Simulation summary

Task: estimate the r2SCAN+U result for RbMn3AlO8 (Cm).
Answer: Néel point 49 K, Curie-Weiss temperature θ_CW 23 K and largest spin-wave velocity 2.2 km s⁻¹

Task: estimate the r2SCAN+rVV10 result for PaOBr (P2/m).
Answer: distance to the convex hull 11 meV atom⁻¹, E_coh 6.39 eV per atom, mass density 8.16 g/cc and formation energy E_f calculated with spin–orbit coupling (SOC) -2.658 eV per atom

Task: estimate the G0W0 from PBE result for BaCrO4 (Pnma) (on the r2SCAN structure).
Answer: theoretical E_g (direct) 5.08 eV
Experimentally, BaCrO4 (Pnma) has a band gap of 2.63 eV.

Q: What does DFT-r2SCAN give for the 197Au Mössbauer spectrum of Sc3Pt2Au3 (P-62m)?
A: The Mössbauer quadrupole splitting of gold is 3.23 mm/s, the electric field gradient (EFG) V_zz at gold nuclei is 30.4 ×10²¹ V/m² and the quadrupole asymmetry parameter for gold is 0.06.

Task: estimate the r2SCAN+rVV10 result for PdSO3 (P21/m) (at 600 K).
Answer: ω at 90% κ_ph accumulation (100 nm grains) 187 1/cm

Task: estimate the r2SCAN with HSE06 band edges result for a Mo/Ga2AsSb(110) Schottky contact (remark: this method failed a lab check: a barrier's change between two contacts on one III–V crystal; this method failed a lab check: a barrier's change between two nitrides or other such compounds on Si or Ge).
Answer: electron injection barrier 0.06 eV and hole injection barrier 0.36 eV

Task: estimate the r2SCAN+rVV10 and r2SCAN result for Ce(IO3)4 (P4_2/n).
Answer: m_pol (holes) 11 m0

Q: What does DFT-r2SCAN give for V4AuZnC2 (P-6m2)?
A: The electric field gradient (EFG) V_zz at gold nuclei is -21.7 ×10²¹ V/m², the quadrupole asymmetry parameter for gold is 0.00, the magnitude of the Au quadrupole coupling constant is 287 MHz and the highest NQR transition frequency for Au is 143 MHz.